Computed values

According to HSE06 ΔSCF on r²SCAN+rVV10 geometries, a C atom (bonded to 3 H and 2 Al) of intact adsorbed Al2Me6 on α-cristobalite SiO2(101) surface with 4.9 single silanol groups per nm² (surface coverage 0.61 nm⁻²) (remark: not checked against measurements; partly dissociated, with a bond stretched by over 18%) has a core-level C 1s binding-energy shift (relative to C bonded to 3 H and 2 Al in gaseous Al2Me6) of -0.80 eV. At the PBEsol ΔSCF on r²SCAN geometries level, the (C(O)–Ge(Al)) defect complex in alpha-aluminum(III) oxide [R-3c, No. 167] (charge -1, atom: C with 1 Ge at 1.78 Å and 3 Al at 1.86 to 1.93 Å, part of the defect) (remark: such values missed their lab check; less sure, as charge may have moved towards the hole) shows a C 1s binding energy minus that of carbon substituting for aluminum in charge state +1 of -11.57 eV.